formula, case, theory, remark, result
"hydroxylated monoclinic HfO2(-111), with 2.3 terminal OH and 2.3 bridging OH per nm²", "reaction O-H* + SiMe3(NHSiMe3) → O-SiMe3* + SiMe3(NH2) (first ligand exchange), 1.31 nm² cell", rev-vdW-DF2//r2SCAN+rVV10, not checked against measurements; a more strongly bound state lies off this path, adsorption energy before reaction (negative if bound) -0.84 eV
a-SiO2 slab with a surface OH concentration of 4.1 per nm², "reaction (O)2Zr(NMe2)2* + H2O → (O)2Zr(NMe2)(OH)* + HNMe2 (co-reactant's ligand exchange; following O-H* + Zr(NMe2)4 → O-Zr(NMe2)3* + HNMe2 and then O-H* + O-Zr(NMe2)3* → (O)2Zr(NMe2)2* + HNMe2; the grafted Zr is bonded to two O and one OH of the surface), 1.45 nm² cell", rev-vdW-DF2//r2SCAN+rVV10, not checked against measurements; includes a rearrangement of the surface; one patch of a glass that a learned potential made, adsorption energy before reaction (negative if bound) -0.73 eV
otherwise H-terminated Ge(110), "reaction Si2Cl6(g) → SiCl3* + SiCl3* (dissociative adsorption) at two bonded surface atoms (bare Ge and bare Ge), 1.36 nm² cell", rev-vdW-DF2//r2SCAN+rVV10, not checked against measurements, adsorption energy before reaction (negative if bound) -0.41 eV; reaction energy (from the separated reactants to the product) -1.15 eV
"stepped Si(001)-(2×1) with rebonded SB steps, H-terminated except at the reaction site", "reaction GeCl4(g) → GeCl3* + Cl* (dissociative adsorption) at the two atoms of the upper terrace's last dimer (bare Si and bare Si), 4.73 nm² cell", rev-vdW-DF2//r2SCAN+rVV10, not checked against measurements, adsorption energy before reaction (negative if bound) -0.37 eV; reaction energy (from the separated reactants to the product) -3.07 eV
5-coordinated surface site of ScF3 (100), "ligand transfer F* + SOCl2 → Cl* + SOFCl, which hands Cl to a top Sc atom (originally bonded to 5 F), 1.62 nm² cell", HSE06-D3(BJ)//r2SCAN+rVV10, not checked against measurements, "adsorption energy before reaction (negative if bound) -1.19 eV; reaction energy (from the separated reactants to the separated products) 0.02 eV; reaction energy (from the separated reactants to the adsorbed products, before desorption) -0.57 eV; desorption energy of the gaseous product 0.60 eV"
hydrogen-terminated 4H-SiC(000-1) surface, "reaction CH4(g) + H* → CH3* + H2(g) (exchange with a surface group; the two bonds swap partners) at a surface C atom, 0.98 nm² cell", HSE06-D3(BJ)//r2SCAN+rVV10 with a ωB97M-V cluster correction, not checked against measurements, "adsorption energy before reaction (negative if bound) -0.13 eV; reaction energy (from the separated reactants to the separated products) 0.79 eV; reaction energy (from the separated reactants to the adsorbed products, before desorption) 0.74 eV; desorption energy of the gaseous product 0.05 eV"
"NH2/NH-terminated β-Si3N4(0001) (6.0 and 6.0 nm⁻², respectively)", "reaction N-H* + AlMeCl2 → N-AlCl2* + CH4 (first ligand exchange), 1.50 nm² cell", HSE06-D3(BJ)//r2SCAN+rVV10 with a CCSD(T) cluster correction, not checked against measurements, "adsorption energy before reaction (negative if bound) -2.20 eV; reaction energy (from the separated reactants to the separated products) -1.48 eV; reaction energy (from the separated reactants to the adsorbed products, before desorption) -1.64 eV; desorption energy of the gaseous product 0.16 eV"
amorphous HfF4, "ligand transfer F* + B(CH3)3 → CH3* + BF(CH3)2, which hands CH3 to a top Hf atom (originally bonded to 6 F), 1.39 nm² cell", rev-vdW-DF2//r2SCAN+rVV10, not checked against measurements; one site of one small amorphous model, "adsorption energy before reaction (negative if bound) -0.38 eV; reaction energy (from the separated reactants to the separated products) 0.76 eV; reaction energy (from the separated reactants to the adsorbed products, before desorption) 0.27 eV; desorption energy of the gaseous product 0.49 eV"
(110) facet of ZnF2, "ligand transfer F* + SiBr4 → Br* + SiFBr3, which hands Br to a top Zn atom (originally bonded to 5 F), 1.65 nm² cell", r2SCAN+rVV10, not checked against measurements, "adsorption energy before reaction (negative if bound) -0.94 eV; reaction energy (from the separated reactants to the separated products) -0.96 eV; reaction energy (from the separated reactants to the adsorbed products, before desorption) -1.39 eV; desorption energy of the gaseous product 0.42 eV"
hydroxylated α-Al2O3(0001) with 15.3 bridging OH/nm², "reaction O-H* + [Cu(iPr-amd)]2 → O-Cu2(iPr-amd)* + HiPr-amd (first ligand exchange; iPr-amd = N,N'-diisopropylacetamidinato), 1.37 nm² cell", RPBE//r2SCAN+rVV10, not checked against measurements, "adsorption energy before reaction (negative if bound) 1.29 eV; reaction energy (from the separated reactants to the separated products) 0.75 eV; reaction energy (from the separated reactants to the separated products, at the best site found) 0.69 eV; reaction energy (from the separated reactants to the adsorbed products, before desorption) 2.64 eV; desorption energy of the gaseous product -1.89 eV"
"Si0.5Ge0.5(100)-(2×1), with one F on each dimer atom", "etch step F2(g) → F (on a further Ge and a further Si) + F (on the site's own Si), with the surface's Ge-Si parted (the first reaction of F2 near the Si-Ge dimer bond of (*Ge)2(*GeF)SiF), near the site: one Ge atom starts bonded to F at 1.74, Si at 2.40, Si at 2.41, Si at 2.46 Å, 1.22 nm² cell", rev-vdW-DF2//r2SCAN+rVV10, not checked against measurements; one random arrangement of the alloy, adsorption energy before reaction (negative if bound) -0.13 eV; reaction energy (from the separated reactants to the product) -6.68 eV
"AlN(10-10), with one NH2 on each top Al and one H on each top N", "reaction N-AlMe(OiPr)* + NH2 → N-Al(NH2)(OiPr)* + Me (ligand's substitution by a radical; following N-H* + AlMe2(OiPr) → N-AlMe(OiPr)* + CH4; the grafted Al is bonded to one N and one NH2 of the surface), 0.93 nm² cell", r2SCAN+rVV10, not checked against measurements, "adsorption energy before reaction (negative if bound) -0.41 eV; reaction energy (from the separated reactants to the separated products) -1.24 eV; reaction energy (from the separated reactants to the adsorbed products, before desorption) -1.47 eV; desorption energy of the gaseous product 0.23 eV"